DFT results

crystal; symmetry; system; theory; remark; ΔE_f [eV]
Bi2Sb4S2Te7; P3m1, trigonal; neutral S vacancy (V_S) (3-fold site), 45-atom cell, from the pure elements; r2SCAN+D3(BJ); -; 1.47
W2ReO9; Cmmm, orthorhombic; neutral O vacancy (V_O) (site 2 of 4), 24-atom cell, from the pure elements; AM05; doubtful: it includes the strain energy of another functional's geometry; 4.36
In4GaB2As7; Imm2, orthorhombic; neutral In vacancy (V_In) (site 1 of 2), 28-atom cell, from the pure elements; DFT-LDA; doubtful: it includes the strain energy of another functional's geometry; 2.64
SrGa6; P4/mmm, tetragonal; neutral H at an interstitial site (H_i), 28-atom cell, Sr-rich; WC; doubtful: it includes the strain energy of another functional's geometry; 1.28
MnTe2; Cmcm, orthorhombic; neutral Te antisite on the Mn site (Te_Mn), 24-atom cell, Mn-rich; vdW-DF2; doubtful: it includes the strain energy of another functional's geometry; 2.89
W2Mo3S6Se4; Cm; neutral Mo vacancy (site 1 of 3), 30-atom cell, from the pure elements; PET-OMat-S+D3(BJ) (machine-learned potential); -; 5.68
La3CrAlS7; P63, hexagonal; neutral S vacancy (V_S) (site 3 of 3), 24-atom cell, from the pure elements; r²SCAN; doubtful: the cells may differ in a second way, such as a distortion that only some of them made, so their differences needn't come from the stated change; 3.87
Au3Ag7In2; P3m1, trigonal; neutral In vacancy (V_In) (next to 6 Ag and 6 In), 48-atom cell, from the pure elements; GGA-PBEsol; doubtful; -0.09
Sr3Ag8Sn; Cm, monoclinic; neutral Ag vacancy (V_Ag) (site 1 of 4), 36-atom cell, from the pure elements; HSE; doubtful: it includes the strain energy of another functional's geometry; 0.22
Y3Cu9Al2; C2/m; neutral Cu vacancy (6-fold site), 28-atom cell, from the pure elements; DFT-LDA; doubtful: it includes the strain energy of another functional's geometry; 1.19
TaTi2SnSe8; P3m1; neutral Se vacancy (site 2 of 8), 36-atom cell, from the pure elements; rev-vdW-DF2; doubtful: it includes the strain energy of another functional's geometry; 0.61
Y2ScInN4; Pmm2; neutral In interstitial, 32-atom cell, from the pure elements; HSE; doubtful: it includes the strain energy of another functional's geometry; 9.40
PtNi3; I4/mmm, tetragonal; neutral Pt vacancy (V_Pt), 32-atom cell, Ni-rich; r²SCAN; -; 1.75
Ta2MoCo8Ni; P3m1, trigonal; neutral Co vacancy (V_Co) (next to 12 Co, 3 Mo and 1 Ta), 36-atom cell, from the pure elements; HSE; doubtful: it includes the strain energy of another functional's geometry; 2.85
HgZn5Te6; R3, rhombohedral; neutral Te vacancy (V_Te) (site 1 of 4), 24-atom cell, from the pure elements; GGA-PBEsol; -; 1.84
MnPd14Ag; P4/mmm, tetragonal; neutral Pd vacancy (V_Pd) (site 3 of 5), 32-atom cell, from the pure elements; r2SCAN+rVV10; doubtful: it includes the strain energy of another functional's geometry; 1.67